Calculated properties

With r2SCAN meta-GGA, we obtain for Rb2HfO3 (Cmcm) a formation energy of -2.7 eV/atom. With r2SCAN meta-GGA, we obtain for Ba2WO5 (P4mm) a formation energy of -2.9 eV/atom. With r2SCAN meta-GGA, we obtain for La3BiO4F4 (#215) a formation energy of -3.5 eV/atom. Calculations on Rb2GeOS2 (#12) with r²SCAN+rVV10 yield a formation energy of -1.4 eV/atom. With HSE06+D3, we obtain for C4H5O2N3 (#1) a formation energy of -0.4 eV/atom. With r2SCAN meta-GGA, we obtain for YPtSi (I41md) a formation energy of -1.3 eV/atom. Calculations on AgCd2IO6 (#146) with r2SCAN meta-GGA yield a formation energy of -0.7 eV/atom. With GGA-PBE, we obtain for LaB2C4 (#65) a formation energy of -0.3 eV/atom. With vdW-DF-cx, we obtain for LiAgS (#63) a formation energy of -0.6 eV/atom. With r2SCAN meta-GGA, we obtain for BeThB2O6 (#4) a formation energy of -3.1 eV/atom. In the lab, LiF (cubic, Fm-3m) shows a formation enthalpy of -612.1 kJ/mol (298 K). With r²SCAN+rVV10, we obtain for wurtzite LiF a formation energy of -3.2 eV/atom. Calculations on Sm2VO4(PO4) (Pc) with r2SCAN meta-GGA yield a formation energy of -3.2 eV/atom. Experiment gives Cu2GeS3 (Cc) a formation enthalpy of -213.7 kJ/mol (298 K, EMF). With r²SCAN+rVV10, we obtain for monoclinic Cu2GeS3 a formation energy of -0.4 eV/atom. Calculations on Zr3CdO (#221) with r2SCAN meta-GGA yield a formation energy of -1.2 eV/atom. Calculations on Cd2Al3O6 (I-43m) with r2SCAN meta-GGA yield a formation energy of -2.5 eV/atom. Calculations on AgCd2NbF6 (#162) with vdW-DF3-opt2 yield a formation energy of -2.2 eV/atom.